First-principles data

| Compound | Space group | Case | Functional | Remark | Result | experiment |
|---|---|---|---|---|---|---|
| wurtzite boron phosphide | P63mc | ε_[0001] = +0.8%, uniaxial | PET-OMAD-S+D3(BJ) (machine-learned potential) | - | directionally averaged lattice thermal conductivity κL at 300 K 462.3 W/m·K; phonon thermal conductivity κph in the plane normal to c at 300 K 499.6 W/m·K; lattice thermal conductivity κL along c at 300 K 387.9 W/m·K; isotropic average of the lattice thermal conductivity tensor at 300 K in the absence of isotopic disorder 506.9 W/m·K | unstrained BP (cubic, F-43m): thermal conductivity 500 W/(m K) (298 K) |
| tetragonal KHCl2 | I4/mcm | - | HSE06+BSE | - | n(589 nm) with excitonic effects 1.784 | - |
| MgAg2SiS4 | I-42m | at 2 GPa | GGA-PBEsol | without LO-TO splitting | maximum zone-center phonon frequency (no LO-TO splitting) 510 cm⁻¹ | - |
| tetragonal TiRh4Zn2Mg | P4/mmm | - | GGA-PBEsol | - | C33 250.0 GPa; C44 101.4 GPa; Poisson's ratio (Hill) 0.308; polycrystalline longitudinal elastic wave velocity vl 5.607 km/s; transverse elastic wave velocity in the polycrystal 2.953 km/s; Debye temperature ΘD from the average sound velocity 410.9 K | - |
| cubic Mo3Bi | Pm-3n | - | WC | - | average volume per atom 17 A^3/atom | - |
| trigonal Cd2B | P-3m1 | - | GGA-PBEsol | doubtful | c-axis lattice parameter 11.10 Å | - |
| monoclinic Hg3SSe2 | Cc | - | optB88-vdW | - | enthalpy of formation -0.3 eV per atom | - |
| B19 TiPd | Pmma | +2.4% biaxial strain in the (100) plane | PET-MAD-S 1.6 (machine-learned potential) | - | lowest optical phonon frequency at Γ (imaginary shown as negative) 73.68 cm⁻¹ | - |
| monoclinic Zn5Se3STe | Cm | +2% biaxial (001) strain at constant perpendicular cell length | r²SCAN | - | strain energy 7.886 meV/atom; mean in-plane stress σ∥ (positive = tensile) 2.614 GPa | - |
| tetragonal Y2ZrInO | P4/mmm | - | mBEEF | - | enthalpy of formation -1.4 eV per atom | - |
| orthorhombic Hf2CrN | Immm | with the lattice vectors of Hf2TiN | GGA-PBEsol | - | density of states N(E) averaged over approximately EF ± 0.2 eV 0.754 states/eV per atom; average Fermi velocity 2.532 10⁵ m/s; degree of spin polarisation around EF 27.96 %; maximum atom-resolved spin moment 1.777 μB | - |
| tetragonal Ca2Ag2SeTeF2 | P4mm | - | PBE0 | - | incompressibility 59 GPa | - |
| tetragonal HfNbZnIn | P4mm | - | HSE | - | lowest optical phonon frequency at Γ (imaginary shown as negative) 93.50 cm⁻¹ | - |
| tetragonal Y3AgGa2 | P4/mmm | - | PET-OMat-S (machine-learned potential) | without LO-TO splitting | maximum zone-center phonon frequency (no LO-TO splitting) 161 cm⁻¹ | - |
| rhombohedral Pb2GeSn | R-3m | - | optB86b-vdW | doubtful: it includes the strain energy of another functional's geometry | enthalpy of formation 0.2 eV per atom | - |
| tetragonal SrZrPd2 | P4/mmm | -1.5% equibiaxial strain in (001) | rev-vdW-DF2 | - | density of states N(E) averaged over approximately EF ± 0.2 eV 0.675 states/eV per atom; average Fermi velocity 4.014 10⁵ m/s; strain energy 4.845 meV/atom; mean in-plane stress σ∥ (positive = tensile) -2.292 GPa | - |
| tetragonal TiNb3 | P4/nmm | - | HSEsol | - | average volume per atom 17 A^3/atom | - |
| ZnHgS2 | P-4m2 | - | ωB97X | - | calculated band-gap energy 5.9 eV | - |
| tetragonal magnesium sulphide | P42/mnm | external pressure of 4 GPa | GGA-PBEsol | - | frequency of the highest optical mode at Γ in the computed cell 417.3 cm⁻¹ | - |
| rhombohedral Rb2InBiI6 | R-3 | - | GGA-PBEsol | - | calculated minimum direct energy gap 0.720 eV | - |
| orthorhombic YHS2 | Pmn21 | - | rVV10 | - | directionally averaged hole effective mass (harmonic mean) 0.708 m_e; Hill-averaged shear modulus GH 17.82 GPa; E_VRH 44.73 GPa; frequency of the highest optical mode at Γ in the computed cell 2529 cm⁻¹; Poisson's ratio (Hill) 0.255 | - |
| rhombohedral titanium dichloride | R3m | - | DFT-LDA | - | calculated minimum direct energy gap 1.088 eV | - |
| NbAuPd | Cmme | - | SevenNet-0 (machine-learned potential) | - | enthalpy of formation -0.2 eV per atom | - |
| rock-salt HfN | Fm-3m | +3.6% shear strain between [001] and [110] | PET-OMAD-S (machine-learned potential) | - | lowest optical phonon frequency at Γ (imaginary shown as negative) 505.3 cm⁻¹ | - |